Simulation summary

Si(110) with adsorbed H covering the rest of the surface, band of the scissor of AsH2 bonded to Si (one mode per cell) at the reacting site after the step AsH3(g) → AsH2* + H* (at two bonded surface atoms (bare Si and bare Si)), slab model with a cell area of 1.3 nm² / rev-vdW-DF2 (remark: the product may have lower forms) / harmonic frequency 941 cm⁻¹
methylated a-SiO2 (SiOCH model) with 2.8 Si-CH3 and 1.4 OH per nm², reaction RuCpEt(CO)2 → Ru(C5H5)Et(CO)* + CO (RuCpEt(CO)2 = dicarbonyl(cyclopentadienyl)(ethyl)ruthenium), 1.45 nm² periodic slab, gas held at 10 Pa / transition-state theory on r2SCAN+rVV10 (remark: this method missed its lab check on sticking probabilities; one patch of a glass that a learned potential made; the slab may have a lower form; with estimated vibrations) / log10 of the net rate per site in s⁻¹ at 150 °C, for this reaction in the absence of competing ones -18.5 / log10 of the net rate per site in s⁻¹ at 250 °C, for this reaction in the absence of competing ones -15.1 / log10 of the net rate per site in s⁻¹ at 350 °C, for this reaction in the absence of competing ones -12.9 / log10 of the net rate per site in s⁻¹ at 450 °C, for this reaction in the absence of competing ones -11.3
Al2O3/In0.5Ga0.5As(110) stack, Al atom (bonded to 4 O at 1.75 to 1.78 Å; 1.8 Å into the amorphous Al2O3 from the interface) in a stack / hybrid DFT (HSE06) (remark: one small model of the interface; the alloy is an ordered stand-in) / aluminum partial atomic charge (IAO scheme, ground state) 1.36 e
(-111) surface of monoclinic HfO2, bare at first, then loaded with 5.3 HCl per nm², in-plane supercell area: 1.31 nm2 / r2SCAN+rVV10 (remark: a rebuilt layer, which a real surface needn't reach; from a provisional projection) / pre-modification mean ICOHP of the back bonds to Hf that survive, at surface O that becomes bonded to 2 added H -6.98 eV / mean ICOHP per intact O–Hf back bond in the modified surface, surface O carrying 2 added H -3.14 eV
formation of Ti(CH3)* and CH4* from Ti(CH3)2* and H* on the Si-terminated (021) surface of C49-TiSi2 (lattice constants a < c < b) / optB88-vdW//rev-vdW-DF2 (remark: this method puts whole depositions too far uphill; a bond is so stretched that an adsorbate may be little more than its pieces) / reaction energy at infinite separation of the adsorbed species -0.17 eV
cuprite cuprous oxide, interstitial Zn atom / G0W0@r2SCAN + r2SCAN relaxation energies (remark: a lower state may be missing; spin-orbit coupling matters here, and is left out; not converged with the cell's size; not checked against measurements) / (+/0) level relative to the valence band maximum 0.82 eV
cubic IrAl (Pm-3m), freestanding nanowire (growth direction [111], diameter 0.96 nm), 28 atoms per unit cell, composition Al14Ir14 / RPBE on rescaled r2SCAN geometries (remark: functionals differ widely on its moments) / highest atom-resolved magnetic moment 0.00 Bohr magnetons
Ru(C5H5)2 adsorbed on the clean Ir(111) surface, molecular adsorption, coverage 0.98 nm⁻² / r2SCAN+rVV10 (remark: this method missed its lab check; partly dissociated, with a bond stretched by over 18%; at best metastable, as a reacted form is lower in r2SCAN+rVV10) / adsorption energy E_ads (negative = exothermic) -1.61 eV
clean W(110) surface, Si atom (in C6H15O3Si; bonded to 3 O, and to W of the surface) of reacted Si(OEt)4 (split into C6H15O3Si (on W) and C2H5O (on W)), adsorbed at an areal density of 0.88/nm² / r2SCAN ΔSCF on r2SCAN+rVV10 geometries (remark: not checked against measurements; other products may be lower) / core-level Si 2p3/2 binding-energy shift (relative to Si bonded to 4 O in gaseous Si(OEt)4, after adding the adsorbate-free surface's work function) -1.52 eV / initial-state part of the Si 2p3/2 shift (relative to Si bonded to 4 O in gaseous Si(OEt)4, after adding the adsorbate-free surface's work function) 1.42 eV / final-state (screening) part of the Si 2p3/2 shift (relative to Si bonded to 4 O in gaseous Si(OEt)4, after adding the adsorbate-free surface's work function) -2.94 eV
Ti(NO3)4(s), molecular crystal, sp. gr. P21/c, Z(primitive) = 4 / rev-vdW-DF2 (remark: this method missed its lab check on differences between like compounds; probably too high, as the crystal has no thermal expansion or disorder) / Δ_subS at 298 K and 1 bar 202 J/(mol K)
amorphous InGaO_x (In/Ga = 3/1), O atom (bonded to 4 In; 2.94 Å from the defect) at an O vacancy (charge 0; the missing O was bonded to 2 In and 2 Ga; nearest metals Ga at 1.8 Å, In at 1.9 Å, Ga at 2.2 Å, In at 2.7 Å and Ga at 3.3 Å) / DFT (r2SCAN) (remark: not checked against measurements; a learned potential made the glass; it may ionize in a larger cell; with the core hole its sign may differ) / ΔE_B(O 1s, initial state) with respect to the pristine-film O average 0.10 eV / initial-state chemical shift of the O 1s XPS binding energy from the same atom's defect-free value -0.09 eV
Ta(CH3C(CH2)(CH3)N)(N(CH3)2)3 adsorbed on Al-terminated Al3Ta(110) / r2SCAN+rVV10//rev-vdW-DF2 (remark: the same calculation in rev-vdW-DF2 missed its lab check; some starts fell apart, so it may be short-lived) / formation energy w.r.t. Ta(s) + CH4(g) + NH3(g) + H2(g) 6.23 eV
CH3N(C)CHCO adsorbed on the Co(0001) surface / rev-vdW-DF2 (remark: this method missed its lab check) / reaction energy of formation from gaseous CH4, NH3, H2O and H2 5.01 eV
monoclinic NaGe6As6 (C2/m), r2SCAN-optimized geometry with lattice parameters b < c < a / r2SCAN + spin-orbit coupling / ρλ (constant λ, from direction-averaged σ) 37.2 ×10⁻¹⁶ Ω m²
Hf(NMe2)4 adsorbed on β-Si3N4(0001) with 6.0 NH2 and 6.0 NH per nm², molecular adsorption, coverage 0.67 nm⁻² / CCSD(T)-corrected RPA+rSE//r2SCAN+rVV10 (remark: not checked against measurements; the cluster correction is less sure than usual) / adsorption energy E_ads (negative = exothermic) -0.77 eV
CH2 adsorbed on a free monolayer of MoS2, coverage 0.72 per nm², intact / r2SCAN+rVV10 / deformation energy of the surface 0.06 eV / adsorbate deformation energy 0.05 eV / interaction energy of the deformed adsorbate and surface -1.89 eV / non-local van der Waals contribution to the adsorption energy -0.14 eV / ΔZPE of adsorption 0.18 eV / largest harmonic wavenumber of the adsorbed species 3265 cm⁻¹
amorphous Ta2O5 surface with an OH density of 4.7 nm⁻², dichlorobis(cyclopentadienyl)hafnium adsorbed, 1.27 nm² periodic slab, gas held at 10 Pa / transition-state theory on optB88-vdW//r2SCAN+rVV10 (remark: not checked against measurements; one patch of a glass that a learned potential made; the slab has a lower form) / log10 of the equilibrium fractional coverage of the molecular (non-dissociated) precursor state at 250 °C, ignoring its reactions -0.3
dissociative electron attachment to gas-phase NbO(NH2)2 forming NH2⁻ and NbO(NH2) / r2SCAN-D4//ωB97X-D3(BJ) (remark: not checked against measurements) / thermodynamic threshold (T = 0 K) 3.87 eV
B4 zinc oxide, Mg–Na complex (Mg(Zn)–Na(Zn)), charge -1, atom: O with 1 Mg at 1.91 Å, 2 Zn at 1.91 Å and 1 Na at 2.18 Å, 1.9 Å from the defect / PBEsol ΔSCF on r2SCAN geometries (remark: such values missed their lab check) / O 1s core-level binding energy shift from the defect-free crystal -1.22 eV
CH3CNHCH3 adsorbed on Ru(0001) / rev-vdW-DF2 / shortest adsorbate-to-substrate C–Ru bond distance 2.10 angstrom / shortest adsorbate-to-substrate N–Ru bond distance 2.15 angstrom / C–C bond length in the adsorbate 1.52 angstrom / length of the longest C-N bond within the adsorbed species 1.49 angstrom
Mg–Se pair (neutral atoms, isolated), lowest state found, referenced to the free atoms / scalar-relativistic PBE0 (remark: not checked against measurements) / interatomic potential energy U(r) at r = 1.1 Å 45.56 eV / interatomic potential energy U(r) at r = 1.2 Å 31.07 eV / interatomic potential energy U(r) at r = 1.3 Å 21.10 eV / interatomic potential energy U(r) at r = 1.4 Å 13.95 eV / interatomic potential energy U(r) at r = 1.5 Å 8.752 eV / interatomic potential energy U(r) at r = 1.6 Å 5.008 eV
Mg on In's site with added H near the interface of amorphous Al2O3 on bixbyite In2O3(001), 3.8 Å into the bixbyite In2O3 from interface 1 / HISS (remark: one site in one model; the passivant doesn't stay bonded at the defect; not checked against measurements) / hydrogen binding energy relative to the gas-phase atom (Fermi level at the valence-band maximum of In2O3 in the bixbyite structure, positive if favourable) 5.60 eV
CH3CH2CH on N-terminated ε-TaN(10-11) / r2SCAN+rVV10//rev-vdW-DF2 (remark: the same calculation in rev-vdW-DF2 missed its lab check) / ΔE_form (ref. CH4(g) and H2(g)) 1.17 eV
monoclinic CuNbTe2 (P21/m), relaxed using the r2SCAN functional, b the shortest axis and c the longest / r2SCAN + spin-orbit coupling + Boltzmann transport with a constant mean free path (remark: the same calculation in r2SCAN missed its lab check; so anisotropic that a polycrystal's value can lie far from the mean) / directionally averaged low-field Hall coefficient R_0 at T = 295 K 0.060 ×10⁻¹⁰ m³/C
Rh(111) clean surface, reaction OH* → O* + H* (ligand's decomposition on a metal; following H2O → OH* + H), 0.99 nm² simulation cell / r2SCAN+rVV10 (remark: not checked against measurements; r2SCAN+rVV10's magnetism here may be an artefact) / energy of the products relative to the reactants -0.20 eV
amorphous InGaZnO4 quenched at 3 K/ps, O atom (of a hydroxyl; neighbours Zn at 2.02 Å (which has 4 O), Ga at 2.16 Å (5 O), In at 2.32 Å (6 O); H at 0.991 Å; 0.99 Å from the defect) at interstitial H (charge +1; as a hydroxyl; nearest metals Zn at 2.4 Å, Zn at 2.5 Å, In at 2.6 Å, Ga at 2.9 Å and In at 3.0 Å) / LAK ΔSCF on r2SCAN geometries (remark: a learned potential made the glass; includes a lasting rearrangement of the glass; without the cell's charged background, about 0.2 eV higher per unit of positive charge) / XPS chemical shift ΔE_b of the O 1s level relative to its mean in the defect-free film 1.22 eV
surface reaction Al(CH3)ClF* → Al(CH3)Cl* + F* on the Al-terminated γ-TiAl(110) surface / RPBE//rev-vdW-DF2 / forward activation barrier from the adsorbed reactant 0.54 eV / transition-state energy referenced to the vapour-phase reactant -0.58 eV
amorphous In-Ga-Zn oxide (In:Ga:Zn = 2:1:1), Ga atom (neighbours O at 1.86, 1.87, 1.91, 1.92 and 2.18 Å; nearest metal Zn at 2.85 Å; 2.5 Å from the defect) at interstitial H (charge +1; as a hydroxyl; nearest metals Zn at 2.4 Å, Ga at 2.5 Å, In at 2.6 Å, In at 2.7 Å and In at 2.7 Å) / HSE06 on r2SCAN geometries (remark: such values missed their lab check; a learned potential made the glass) / C_Q (e²qQ/h) of ⁷¹Ga -16.7 MHz / asymmetry parameter of the nuclear quadrupole interaction 0.32
Al–K pair (neutral atoms, isolated), lowest state found, referenced to the free atoms / scalar-relativistic ωB97M-V (remark: not checked against measurements) / interatomic potential energy U(r) at r = 0.125 Å 12269.2 eV / interatomic potential energy U(r) at r = 0.15 Å 8949.2 eV / interatomic potential energy U(r) at r = 0.2 Å 5163.4 eV / interatomic potential energy U(r) at r = 0.25 Å 3244.2 eV / interatomic potential energy U(r) at r = 0.3 Å 2198.4 eV / interatomic potential energy U(r) at r = 0.35 Å 1588.7 eV
the reaction Ru(CH3C(O)CC(CH3)O)(acac)(CO)2* → Ru(acac)(CO)2* + CH3C(O)CC(CH3)O* on Al-terminated RuAl(100), acac: acetylacetonate / RPBE//rev-vdW-DF2 (remark: this method puts whole depositions too far uphill; a bond is so stretched that an adsorbate may be little more than its pieces) / reaction energy at infinite separation of the adsorbed species -1.41 eV
substoichiometric antipolar Pbca Hf0.5Zr0.5O2 missing 3.12% of its oxygen atoms, with the vacancies uncompensated, fully relaxed, single Hf16Zr16O62 SQS / DFT (r2SCAN) (remark: not checked against measurements) / calculated VBM–CBM gap (counting any defect levels) 1.77 eV
chlorine-passivated silicon (001) 2×1 surface with one buried P atom just under the reaction site, reaction SiCl2(g) + Cl* → SiCl3* (insertion in a surface bond) at a surface Si atom, 2.36 nm² simulation cell / HSE06-D3(BJ)//r2SCAN+rVV10 (remark: not checked against measurements; its electronic state is in doubt) / E_a from the start of the path 0.12 eV / apparent activation energy (TS relative to the separated reactants) -0.26 eV / reverse barrier height E_b,rev 1.30 eV / overall energy barrier (largest rise from any state to a later one) 0.17 eV